DFT results

crystal; symmetry; functional; remark; energy of formation [eV per atom]
TiMoRu2; P4/mmm; PBEsol; -; -0.26
Cr2GaN; R3m; PBEsol; -; -0.41
NiPt5; P4/mmm; r2SCAN; doubtful; -0.06
Ta2NbW5; Cmmm; WC; doubtful: it includes the strain energy of another functional's geometry; -0.09
C4H12Br6O4Ta2; P-1; r²SCAN+D3(BJ)-ATM; -; -0.89
Sc2Fe3CoSi4; Pma2; PBE; -; -0.70
Ba2ZrTiO6; P4/mmm; SCAN; -; -3.58
SrNiPb2; Cmcm; r2SCAN; -; -0.35
In2BP2As; I-4m2; r2SCAN; -; -0.01
Fe2Co3PtNi2; Pmm2; r²SCAN+rVV10; -; -0.12
TaMnGe; P-62m; r2SCAN; doubtful: it includes the strain energy of another functional's geometry; -0.25
SnPt2S2Se4; P-3m1; rev-vdW-DF2; -; -0.42